Cu2S4SnZn [I-4], substitutional magnesium on the copper site (Mg(Cu)), Wyckoff position 2c at (0, 0.5, 0.25), growth conditions giving the defect its lowest formation energy by r2SCAN with HSE06 band edges -> formation energy E_f of the defect with charge +1 for a Fermi level at the top of the valence band -0.12 eV, formation energy E_f of the defect with charge 0 for a Fermi level at the top of the valence band 1.17 eV
beta-GaTe, substitutional nitrogen on the tellurium site (N(Te)), at the chemical potential limit most favorable to the defect by r2SCAN+rVV10 with HSE06 band edges -> formation energy E_f of the defect with charge 0 for a Fermi level at the top of the valence band 2.29 eV, formation energy E_f of the defect with charge -1 for a Fermi level at the top of the valence band 2.32 eV
BCuSe2 [Pna2_1], substitutional beryllium on the boron site (Be(B)), at the chemical potential limit most favorable to the defect by r2SCAN with HSE06 band edges -> formation energy E_f of the defect with charge 0 for a Fermi level at the top of the valence band 0.43 eV, formation energy E_f of the defect with charge -1 for a Fermi level at the top of the valence band 0.50 eV
HgMg4S5 [R3m], mercury on the sulfur site (Hg(S)), Wyckoff position 3a at (0, 0, 0.95), chemical potentials most favourable to the defect by r2SCAN with HSE06 band edges (remark: further charges may be stable) -> formation energy E_f of the defect with charge +2 for a Fermi level at the top of the valence band -0.47 eV, formation energy E_f of the defect with charge +1 for a Fermi level at the top of the valence band 0.89 eV, formation energy E_f of the defect with charge 0 for a Fermi level at the top of the valence band 1.81 eV, formation energy E_f of the defect with charge -1 for a Fermi level at the top of the valence band 4.09 eV, formation energy E_f of the defect with charge -2 for a Fermi level at the top of the valence band 6.23 eV, formation energy E_f of the defect with charge -3 for a Fermi level at the top of the valence band 9.40 eV
AgGaHg2S4 [I-42m], interstitial hydrogen (H(i)), at the chemical potential limit most favorable to the defect by r2SCAN with HSE06 band edges -> formation energy E_f of the defect with charge +1 for a Fermi level at the top of the valence band 0.05 eV, formation energy E_f of the defect with charge 0 for a Fermi level at the top of the valence band 1.23 eV
B-O5Ta2, interstitial fluorine (F(i)), at the chemical potential limit most favorable to the defect by r2SCAN with HSE06 band edges -> formation energy E_f of the defect with charge +3 for a Fermi level at the top of the valence band -1.51 eV, formation energy E_f of the defect with charge +2 for a Fermi level at the top of the valence band -0.59 eV, formation energy E_f of the defect with charge 0 for a Fermi level at the top of the valence band 3.54 eV, formation energy E_f of the defect with charge -1 for a Fermi level at the top of the valence band 5.04 eV
Mg4Se5Zn [R3m], substitutional lithium on the magnesium site (Li(Mg)), Wyckoff position 3a at (0, 0, 0.2), chemical potentials most favourable to the defect by r2SCAN+rVV10 with HSE06 band edges (remark: further charges may be stable) -> formation energy E_f of the defect with charge +1 for a Fermi level at the top of the valence band 1.47 eV, formation energy E_f of the defect with charge 0 for a Fermi level at the top of the valence band 0.99 eV, formation energy E_f of the defect with charge -1 for a Fermi level at the top of the valence band 1.79 eV
CdZnGe2P4 [I-4], P vacancy, in the growth that favours it most by r2SCAN with HSE06 band edges -> formation energy E_f of the defect with charge +3 for a Fermi level at the top of the valence band 1.67 eV, formation energy E_f of the defect with charge +2 for a Fermi level at the top of the valence band 1.76 eV, formation energy E_f of the defect with charge +1 for a Fermi level at the top of the valence band 1.29 eV, formation energy E_f of the defect with charge 0 for a Fermi level at the top of the valence band 1.76 eV, formation energy E_f of the defect with charge -1 for a Fermi level at the top of the valence band 2.51 eV, formation energy E_f of the defect with charge -2 for a Fermi level at the top of the valence band 4.46 eV